O vacancy close to the interface of polar 4H-SiC surfaces with nitrided SiO2, 2.1 Å into the amorphous SiO2 from interface 1, the Si face, (0001), of 4H-SiC against nitrided SiO2, total charge 0, reaction: Si-Si + HF → Si-F + H-Si by r2SCAN (remark: one path at one site in one model; an end point may not be fully relaxed; only H's modes are counted; not checked against measurements) => zero-point correction to the forward barrier (with hydrogen) -0.150 eV, zero-point correction to the forward barrier (with deuterium) -0.106 eV, zero-point correction to the reverse barrier (with hydrogen) -0.107 eV, zero-point correction to the reverse barrier (with deuterium) -0.076 eV, zero-point correction to the reaction energy (with hydrogen) -0.043 eV, zero-point correction to the reaction energy (with deuterium) -0.031 eV
β-gallium sesquioxide, Li-on-Ga substitution neighboring a F-on-O substitution, charge +1, spin 1, on the Ga site with 4 O at a mean 1.84 Å and the O site with 3 Ga at a mean 1.91 Å, about Cs symmetry, nucleus: Ga with 4 O at 1.83 to 1.86 Å, 3.31 Å from the atom with the most spin, mean of 2 alike by DD-PBE0 on HSE06 geometries => quadrupole coupling eQVzz/h of ⁶⁹Ga 17.4 MHz, net spin on the atom (in its Voronoi cell) -0.002 electrons
indium zinc oxide (amorphous, 2 In per 1 Zn), In atom (neighbours O at 2.08, 2.10, 2.11, 2.14 and 2.63 Å; H at 1.98 Å; nearest metal In at 3.31 Å; 1.98 Å from the defect) at an O vacancy holding two H (charge +2; as one H on metal and a hydroxyl; the missing O was bonded to 3 In and 1 Zn; nearest metals In at 2.1 Å, In at 2.1 Å, In at 2.6 Å, Zn at 2.9 Å and In at 3.2 Å) by r2SCAN (remark: such values missed their lab check, which had only other elements; a learned potential made the glass) => quadrupole coupling C_Q of ¹¹⁵In 198 MHz, field-gradient asymmetry η 0.79
the aqueous reaction Si(OH)(CH3)(OSiH3)2 + NH2OH → CH4 + Si(OH)(ONH2)(OSiH3)2, undissociated molecules at 1 mol/L in pure water, no explicit solvent by r2SCAN-D4/SMD//B3LYP-D4 (remark: checked against only a few measurements) => Gibbs energy of reaction at 25 °C -88.2 kJ/mol
alpha-Al2O3 (R-3c), Nb on Al's site, charge +1, spin 1/2, about C1 symmetry, nucleus: Nb with 6 O at 1.90 to 2.09 Å, part of the defect and with the most spin by DD-PBE0 on HSE06 geometries => net spin on the atom (in its Voronoi cell) 0.772 electrons
reaction Ti(CH3CH(CH2)O)(CH3CH(CH3)O)3* → Ti(CH3CH(CH3)O)3* + CH3CH(CH2)O* on Si/Ti-terminated Ti5Si3(0001) by harmonic transition-state theory on RPBE//rev-vdW-DF2 (remark: the program warned about an electronic state; the barrier may be too low, as DFT didn't follow the whole path) => log10 of the forward rate constant in s⁻¹ (200 °C) 13.0, log10 of the forward rate constant in s⁻¹ (300 °C) 13.1, log10 of the forward rate constant in s⁻¹ (400 °C) 13.1, log10 of the backward rate constant in s⁻¹ (300 °C, per site at unit coverages) 3.1
indium zinc oxide (amorphous, 1 In per 5 Zn), O atom (neighbours Zn at 1.93 Å (which has 3 O), Zn at 2.01 Å (5 O), In at 2.03 Å (4 O); 2.36 Å from the defect) at an O vacancy with one H 3.3 Å away (charge 0; as H on metal; the missing O was bonded to 4 Zn; the metals nearest to the vacant site are In at 1.8 Å, Zn at 2.0 Å, Zn at 2.1 Å, In at 2.5 Å and Zn at 3.4 Å) by r2SCAN (remark: a learned potential made the glass; it may ionize in a larger cell; this form is never the stable one in HSE06) => net s spin on the atom (in its PAW sphere) 0.002 electrons, net p spin on the atom (in its PAW sphere) 0.074 electrons
(001)-oriented polar orthorhombic HfO2 (space group Pca2_1) between short-circuited titanium-terminated TiN(111) electrodes, 8 cation planes thick, rock-salt TiN strained to fit the film, abrupt single-domain model, polarization counted from cubic fluorite, with 1/2 O added for each outermost cation at its top interface, polarized toward the top interface, at the interface that the polarization points away from by r2SCAN+rVV10 (remark: not checked against measurements) => distance from the film's outermost cations to the electrode's first plane 2.77 Å, buckling of the electrode's first plane 0.14 Å, Bader charge of the nearer half of the electrode 6.31 e/nm², mean Bader charge of the film's outermost O -1.40 e, greatest height of the film's O beyond its outermost cations 1.65 Å
BH2N(C(CH3)(NCH3))(CH3)* → Me-amd* + BH2* on the Co(0001) surface, Me-amd: N,N'-dimethylacetamidinate by harmonic transition-state theory on rev-vdW-DF2 (remark: this method missed its lab check on barriers) => log10 of the backward rate constant in s⁻¹ (300 °C, per site at unit coverages) 10.8, log10 of the reaction probability per collision from the gas (300 °C) 0.0
Al(C2H5)(acac) adsorbed on Al/Cu-terminated η2-CuAl(001) (axes b < c < a), acac: acetylacetonate by rev-vdW-DF2 (remark: this method missed its lab check) => formation energy (against Al(s), CH4(g), H2O(g) and H2(g)) 2.73 eV
reaction IrF6* + Al* → IrF5* + AlF* on Al/Ir-terminated IrAl(110) precovered with 3.9 Al per nm², cell cross-section 1.02 nm^2 by rev-vdW-DF2 (remark: this method missed its lab check on clean surfaces' barriers; an adsorbed state may be short-lived; it may split as it lands; the saddle is mainly another motion than the bond's breaking; further bonds break past the saddle) => activation barrier from the separately adsorbed reactants 0.35 eV
TiSi2O6 glass, one CO2 molecule, at one cell's bottleneck, in a ring of 3 Ti, 3 Si and 6 O atoms, centred 2.28 Å from the nearest atom of the undisturbed glass, closest contact O to O 2.58 Å, at the transition state by r2SCAN+rVV10 (remark: a learned potential made the glass; for the intact gas, which may also react with the glass) => Bader charge of the molecule -0.05 e, longest bond length in the molecule 1.170 Å, largest displacement of an atom of the glass 0.47 Å, strain energy of the glass 0.44 eV